DFT results

Formula; Space group; Functional; Remark; Calculated band gap [eV]
YTb₃K₄S₈; R3̄m, rhombohedral; HSE06; 4f levels left out; 3.22